Calculated properties

Mg$_3$HgTeSe$_3$ (space group Imm2, no. 44)
functional: mBEEF
formation energy from the elements: -1.02 eV/atom

CoAuSn6 (space group R-3)
functional: HSE06
formation energy from the elements: 0.13 eV/atom